## rock-salt InP, substitutional Te impurity at the P site (Te_P), 1 of 27 replaced
LDA results
remark: doubtful: it includes the strain energy of another functional's geometry
ΔE_sub: -0.20 eV